Formula & Symmetry & Functional & Result \\
\hline
Sr2MnRuO6 (strontium manganese ruthenium oxide) & I4/m & r²SCAN+U & calculated electronic band gap 0.00 eV \\
BaGaON & Pca21 & r²SCAN & m_e*[100] 0.74 m_e; m_e* along c 2.2 m_e; electron effective mass along b 26 m_e \\
TlGeAsO6 & P312 & r²SCAN & shortest As–O bond length 1.83 angstrom; shortest Ge–O bond length 1.88 angstrom; shortest Tl–O bond length 2.28 angstrom \\
NdOsSi3 & I4mm & r²SCAN & optical reflectivity R at 450 nm 56 %; optical reflectivity R at 550 nm 54 %; optical reflectivity R at 633 nm 52 %; optical reflectivity R at 650 nm 54 % \\